Computed values

crystal  symmetry  system  functional  remark  result
the reaction NH2* → NH* + H* on Ru(0001) precovered with 5.9 NH per nm²  -  1.02 nm² cell  harmonic transition-state theory on RPBE//rev-vdW-DF2  counts from the reactant's rearranged layer  log10 of the site-normalized backward rate constant in s⁻¹ at unit coverages, 300 °C 1.2
Cu  Fm-3m  platinum on the copper sublattice at the γ_us configuration for (110) slip by 1/2[1-10]  r²SCAN  -  QTAIM charge of Pt in the site adjacent to the fault plane -0.69 e; nearest-neighbour distance of Pt at the site closest to the fault plane 2.423 Å; QTAIM charge of Pt at a site remote from the fault -0.74 e; d_NN(Pt) far from the fault 2.573 Å; relaxation volume at a bulk-like site far from the fault plane 4.8 Å³
V_O filled by one H in amorphous In-Ga-O, In:Ga = 1:5  -  defect charge 0, H bridging Ga and In at 1.61 and 2.33 Å respectively, H to nearest O 2.37 Å  r²SCAN  a learned potential made the glass  Bader charge on H -0.45 e
Rh self-diffusion (bulk)  -  -  rev-vdW-DF2  the same calculation in r2SCAN missed its lab check  vacancy formation energy of Rh 1.92 eV; E^f_SIA (Rh) 6.53 eV
cyclo[C(CH2CH3)(SiCl3)CHCHCHCH] on Ru/Si-terminated CsCl-type RuSi(110)  -  -  rev-vdW-DF2  this method missed its lab check  chemisorption or physisorption energy (negative if bound) -1.00 eV; E_f (vs. CH4(g), SiH4(g), HCl(g), H2(g)) 3.65 eV
bare TiSi2(001) in the C54 phase  -  reaction Hf(NMe2)4 → Hf(NMe2)3* + NMe2* (Hf(NMe2)4 = tetrakis(dimethylamido)hafnium) at a full inhibitor layer of butanethiol (bound by BuSH → C4H9S* + H*; 5.1 per nm²), 1.57 nm² surface unit cell, gas-phase pressure of 10 Pa  transition-state theory on optB88-vdW//r2SCAN+rVV10  not checked against measurements; a surface atom is drawn up, over an unknown barrier; from a constrained structure, not a true saddle; includes a rearrangement of the surface; other bonds change too; the final products' energy is unknown; the inhibitors move aside, over an unknown barrier; the slab has a lower form; with estimated vibrations  log10 of the site-normalized net reaction rate in s⁻¹ at 150 °C, with competing channels neglected -39.7; log10 of the site-normalized net reaction rate in s⁻¹ at 250 °C, with competing channels neglected -33.5; log10 of the site-normalized net reaction rate in s⁻¹ at 350 °C, with competing channels neglected -29.3
electron-impact ion-pair formation from gas-phase Si(SiCl3)Cl2 yielding SiCl2⁺ and SiCl3⁻  -  -  r2SCAN-D4//ωB97X-D3(BJ)  not checked against measurements  0 K thermochemical limit for the reaction 8.30 eV
Ir  Fm-3m  compressive loading in the [110] direction, uniaxial stress state  RPBE  past the first instability in r2SCAN  compressive load per unit instantaneous area at 12% axial shortening 114.5 GPa; compressive load per unit instantaneous area at 14% axial shortening 140.9 GPa; compressive load per unit instantaneous area at 16% axial shortening 166.6 GPa; compressive load per unit instantaneous area at 17.5% axial shortening 176.0 GPa; compressive load per unit instantaneous area at 18% axial shortening 172.9 GPa; compressive load per unit instantaneous area at 19% axial shortening 166.6 GPa
conversion of [MoO2(OH)2(H2O)] to [MoO2(C6H5O)(OH)(H2O)2] by uptake of one C6H6O molecule in water  -  ligand, in any protonation state: phenolate  ωB97M-V/SMD//B3LYP-D4 with 12 explicit outer waters plus a DLPNO-CCSD(T) correction found without them  not checked against measurements, and ωB97M-V/SMD's mean absolute error on binding constants is 1.8 log units  log K at 25 °C 4.0
free pair of neutral vanadium and lutetium atoms  -  ΔE = E_pair − ΣE_atom, lowest electronic state identified  scalar-relativistic ωB97M-V  not checked against measurements  interatomic potential energy U(r) at r = 2.2 Å -0.514 eV
RhSi  P2_13  free-standing [100] nanowire (d = 1.15 nm), 38 atoms per unit cell, composition Rh19Si19  r²SCAN  -  electronic density of states at the Fermi energy, N(E_F) 0.440 states/(eV atom)
amorphous MoO3 with 4.1 OH per nm² (a model of molybdenum's native oxide)  -  inhibitor layer of aniline (bound by aniline + OH* → C6H6N* + H2O), 1.46 nm² cell  r2SCAN+rVV10  this method missed its lab check on layers' densities and losses; one patch of a glass that a learned potential made; this layer may not form  ΔE per molecule added, θ = 0 → 0.7 nm⁻² -0.11 eV; ΔE per molecule added, θ = 0.7 → 1.4 nm⁻² 0.24 eV; ΔE per molecule added, θ = 1.4 → 2 nm⁻² 0.06 eV; ΔE per molecule added, θ = 2 → 2.7 nm⁻² 0.07 eV; ΔE per molecule added, θ = 2.7 → 3.4 nm⁻² 0.69 eV
an isolated pair of neutral Mg and La atoms  -  lowest electronic state found, relative to the separate atoms  scalar-relativistic PBE0  not checked against measurements  interatomic potential energy U(r) at r = 0.6 Å 727.8 eV; interatomic potential energy U(r) at r = 0.7 Å 440.1 eV; interatomic potential energy U(r) at r = 0.8 Å 272.0 eV; interatomic potential energy U(r) at r = 0.9 Å 176.4 eV; interatomic potential energy U(r) at r = 1 Å 120.8 eV; interatomic potential energy U(r) at r = 1.1 Å 86.47 eV
F/Si(100), coverage 16.9 F nm⁻², adsorbed on the clean p(2×2) buckled-dimer reconstruction  -  removal of one surface atom as SiF4(g), 1.18 nm² surface cell  HSE06//r2SCAN+rVV10  not checked against measurements; a rebuilt layer, which a real surface needn't reach; an upper bound  removal energy at the easiest site found, with any ligands taken from the surface 1.00 eV
OH-terminated SiO2(101) (α-cristobalite, single silanols, 4.9 OH nm⁻²)  -  etch step (*O)3Zr(OH) + HF(g) + H2O(g) → (*O)3ZrF + H2O(g) + H2O(g) (HF replacing OH, with H2O as the proton's relay; Zr in place of the reacting Si atom), 1.63 nm² surface cell  HSE06-D3(BJ)//r2SCAN+rVV10 with a CCSD(T) cluster correction  r2SCAN+rVV10 missed its lab check on barriers; a barrierless path may exist; a higher saddle may lie on the way; the saddle covers only a later part of the step; the saddle covers only part of the step; the saddle may be that of another motion  energy barrier for the back reaction from the adsorbed product complex 0.03 eV
gas-phase reaction ZnCp2 → ZnCp + Cp  -  -  PBE0-D3(BJ)  -  shortest Zn–C bond distance to the departing ligand in the reactant 1.977 Å; longest zinc-carbon distance to the departing ligand in the reactant 3.293 Å; total Wiberg-Mayer bond order to the dissociating ligand 0.68; relaxed force constant of the dissociating bond 182 N/m; total Bader charge of the departing ligand in the reactant complex -0.45 e; vertical bond dissociation energy, electronic energy only 287 kJ/mol
rhombohedral HfO2 (111) slab model (space group R3, No. 146, 5 cation layers, no substrate)  -  indexed on a 5.1 × 5.1 × 5.1 Å cell, with 4 H2O taken up on each face per 44 Å² cell, faces named by its polarization as cut  PBEsol on r2SCAN+rVV10 geometries  not checked against measurements; the film left that phase as it relaxed, and what it became depends on the search; some molecules are loosely bound and turn easily; sensitive to the arrangement of H  difference in vacuum energy level, positively poled face minus negatively poled face 1.44 eV
a-GaZnO (Ga:Zn = 2:1)  -  O atom (bonded to 2 Ga and 1 Zn; 2.92 Å from the defect) at an O vacancy holding two H (charge 0; as two H on metals; the missing O was bonded to 3 Ga; nearest metals Ga at 1.9 Å, Ga at 2.0 Å, Ga at 2.4 Å, Ga at 3.3 Å and Ga at 3.4 Å)  LAK on r2SCAN geometries  such values missed their lab check; a learned potential made the glass  ¹⁷O QCC (C_Q) 5.19 MHz
aqueous conversion of [Hf(NCS)(OH)3(H2O)2] (distorted octahedral, singlet, ligand bound by 1 N) to [Hf(NCS)(OH)3(H2O)3] (pentagonal bipyramidal, singlet, ligand bound by 1 N)  -  balanced by liquid water; ligand, in any protonation state: thiocyanate  ωB97M-V/SMD//B3LYP-D4 with no outer waters  not checked against measurements  standard Gibbs energy change at 25 °C 27.8 kJ/mol
Cl on O's site in amorphous In-Ga-Zn oxide (In:Ga:Zn = 4:2:3)  -  at an O site originally bonded to Ga at 1.82 Å, Zn at 1.97 Å, Zn at 2.02 Å, In at 2.26 Å  HSE06 (relaxed in HSE06)  a learned potential made the glass; not checked against measurements; one site in one model; includes a lasting rearrangement of the glass  ΔE_rxn of O vacancy filling (½Cl2 reference, charge 0 → +1, E_F = E_C, negative when favored) -1.64 eV; ΔE_rxn of O vacancy filling (½Cl2 reference, charge +2 → +1, E_F = E_C, negative when favored) -1.31 eV
amorphous InGaZnO4 of low density (5.24 g/cm³)  -  Ga atom (bonded to 4 O; 2.99 Å from the defect) at interstitial H (charge -1; as a hydroxyl; nearest metals Ga at 2.3 Å, Zn at 2.6 Å, Ga at 2.7 Å, Ga at 3.0 Å and In at 3.6 Å)  r²SCAN  not checked against measurements; a learned potential made the glass; metals trap two of the electrons, and in HSE06 such forms are almost never as stable as charge +1; without the cell's charged background, about 0.2 eV higher per unit of positive charge; with the core hole its sign may differ  initial-state chemical shift of the Ga 1s binding energy from its mean in the defect-free film 0.06 eV; initial-state contribution to the Ga 1s binding energy shift, referenced to the same atom with no defect present 0.23 eV
gas-phase ion-pair formation e⁻ + iPr-amd → (CH3)2CHNCNCH(CH3)2⁺ + CH3⁻ + e⁻  -  parent molecule: the neutral radical of the N,N'-diisopropylacetamidinato ligand  PBE0-D3(BJ)//ωB97X-D3(BJ)  not checked against measurements  0 K thermochemical limit for the reaction 9.36 eV
gaseous MoOCl(OEt)⁻  -  doublet, anion of: chloro(ethoxo)oxomolybdenum  ωB97X-D3(BJ)  -  Hirshfeld atomic charge of Mo 0.27 e; Hirshfeld charge of the lone O atom attached to the central Mo atom -0.46 e; Hirshfeld atomic charge of Cl -0.41 e; Hirshfeld charge of the OEt ligand -0.39 e; Hirshfeld spin population ρ_spin(Mo) 0.91; Hirshfeld spin on the terminal O bound directly to the central Mo -0.03
second transition state in the aqueous cleavage of the Ge-H bond of GeH(GeH3)(OH)-H (a cluster model of germanium) by OH⁻  -  3 further explicit waters, etchant at 1 mol/L, associative path; at this point: Ge-H breaks  B3LYP-D4/C-PCM  -  Ge–H distance to the leaving group 2.669 Å; magnitude of the imaginary wavenumber 211 cm^-1
clean Si(001)-(2×1) surface with a nearby Ga atom in the nearest equivalent top site without a bond to the reaction site  -  reaction SiH4(g) → SiH3* + H* (dissociative adsorption) at the two atoms of one dimer (bare Si and bare Si), 2.36 nm² surface cell  r2SCAN+rVV10  -  d(Si–Si) at the TS (bond formed) 2.82 Å; d(H–Si) at the TS (bond formed) 1.61 Å; TS bond length of the Si–H bond that is cleaved 1.70 Å; lower bound on the magnitude of the imaginary frequency at the transition state 177 cm^-1
Ag solute atom at the [1-10]-axis Σ3 symmetric tilt CSL boundary on the (111) plane of bcc Mo  -  solute at its minimum-energy site, area per solute 0.69 nm²  r²SCAN  -  nearest Mo neighbour distance from the Ag solute 2.84 Å; Bader charge of the Ag solute -0.55 e; Voronoi volume V_V of solute Ag 18.7 Å³
a-GaZnO (Ga:Zn = 5:1)  -  Ga atom (bonded to 4 O; 2.91 Å from the defect) at interstitial H (charge -1; as a hydroxyl; nearest metals Ga at 2.4 Å, Ga at 2.4 Å, Zn at 2.9 Å, Ga at 2.9 Å and Ga at 3.3 Å)  HSE06 on r2SCAN geometries  such values missed their lab check; a learned potential made the glass; metals trap two of the electrons, and in HSE06 such forms are almost never as stable as charge +1  ⁷¹Ga C_Q -16.9 MHz
a single Ru adatom on W(110) with In in a quarter of its top layer  -  -  RPBE  the same calculation in r2SCAN+rVV10 missed its lab check on metal adatoms; the added element's arrangement is assumed  E_ads (vs. isolated atom, negative = bound) -5.654 eV
ZrN  Fm-3m  vacancy-mediated Ni diffusion, at a N lattice site with a paired N vacancy, rich limits bounded by the pure elements or by spontaneously forming vacancies, no competing compounds included  r²SCAN  this method missed its lab check; diffusion in real samples may be far faster  E_a for diffusion, equilibrium c_v, Zr-rich 3.04 eV; E_a for diffusion, equilibrium c_v, N-rich 5.25 eV
W in place of one Si atom 2.5 Å below the Ni/Si-terminated NiSi(111) surface  -  axes b < a < c  RPBE on rescaled rev-vdW-DF2 geometries  the same calculation in rev-vdW-DF2 missed its lab check on pure metals; a whole plane shifted sideways, so it may depend on the slab's size  substitution energy E_sub (W on the Si site, elemental solid reference states) 2.27 eV; seg. energy (ref. like site at depth 4.9 Å, negative favors this site) -0.59 eV
aqueous cleavage of the Hf-O bond of Hf(OH)3-OAl(OH)2(H2O) (a cluster model of doped or mixed HfO2) by acid hydrolysis with H3O⁺  -  3 additional explicit water molecules, 1 M etchant, hydrolysis  LC-ωPBE-D3(BJ)/SMD//B3LYP-D4  this method missed its lab check; the metal has fewer neighbors than in many solids, so may react far more easily than its film; the metal may hold too few waters; ωB97M-V's barriers on metals are below measured ones; forms with a further bridge, which can be much lower, were left out  effective activation Gibbs energy at 25 °C (maximum rise above the lowest preceding minimum, reactants included) 48.3 kJ/mol; log10 of the Eyring rate constant per bond (s⁻¹) at 25 °C and 1 M etchant 4.3
TaSi2  P6_222  substitutional Ru impurity at the Si site  r²SCAN  -  Bader charge on Ru -0.81 e; magnetic moment on the Ru atom 0.0 Bohr magnetons; V_rel 4.2 Å³; shortest Ru-Si interatomic distance 2.51 Å; shortest Ru-Ta interatomic distance 2.66 Å